DFT-PBEsol run on GeSn [P6₃/mmc] finished: density of states within about 0.2 eV of the Fermi energy = 0.495 states/eV per atom
RPBE run on (001)-oriented GeSiTi surface [C2/c], thickness t = 4.4 Å finished: density of states within about 0.2 eV of the Fermi energy = 0.701 states/eV per atom
DFT-PBE run on antimony, (0001)-oriented slab, film thickness ~15 Å finished: density of states within about 0.2 eV of the Fermi energy = 0.109 states/eV per atom
PBE+D3 run on orthorhombic Cu2GeSe3 [Imm2], (100) surface, 6.0 Å film finished: density of states within about 0.2 eV of the Fermi energy = 0.410 states/eV per atom
DFT (r2SCAN) run on (112̄0)-oriented EuGe2-type barium disilicide surface, thickness t = 6.1 Å finished: density of states within about 0.2 eV of the Fermi energy = 0.538 states/eV per atom
DFT (LDA) run on W6C5 [C2/m], (110) surface, 8.7 Å film finished: density of states within about 0.2 eV of the Fermi energy = 0.378 states/eV per atom
DFT-PBEsol run on Ga₃Sn, (010)-oriented slab, thickness: approx. 8 Å, indexing: ordered cell, substitution: Ge for outermost Sn (remark: doubtful) finished: density of states within about 0.2 eV of the Fermi energy = 0.259 states/eV per atom
DFT-PBEsol run on (101̄0)-oriented hcp lanthanum surface [P6₃/mmc], thickness t = 9.5 Å finished: density of states within about 0.2 eV of the Fermi energy = 1.852 states/eV per atom
WC run on (0001)-oriented D019 Ni₃Sn surface, thickness t = 6.3 Å (remark: doubtful) finished: density of states within about 0.2 eV of the Fermi energy = 1.055 states/eV per atom
DFT (r2SCAN) run on SrScSi4 [I-4m2] finished: density of states within about 0.2 eV of the Fermi energy = 0.338 states/eV per atom
rev-vdW-DF2 run on GaGeSbTe₄ [R3m], free-standing 2D crystal, 1L (remark: doubtful) finished: density of states within about 0.2 eV of the Fermi energy = 0.218 states/eV per atom
revPBE run on IrO₄Rh [Cmmm] finished: density of states within about 0.2 eV of the Fermi energy = 0.548 states/eV per atom
DFT-PBEsol run on (010)-oriented C₂NbTa surface [C2/m], thickness t = 7.9 Å finished: density of states within about 0.2 eV of the Fermi energy = 0.502 states/eV per atom
r2SCAN+SOC run on BPTa₂, (112̄0)-oriented slab, thickness: approx. 8 Å, indexing: ordered cell, substitution: Ga for outermost B finished: density of states within about 0.2 eV of the Fermi energy = 0.574 states/eV per atom
PBE+D3 run on In₂MgSb [Cm] finished: density of states within about 0.2 eV of the Fermi energy = 0.319 states/eV per atom, average Fermi velocity = 8.117 10⁵ m/s
DFT-PBEsol run on (100)-oriented Al₂NbNi surface [I4̄m2], thickness t = 5.7 Å finished: density of states within about 0.2 eV of the Fermi energy = 0.732 states/eV per atom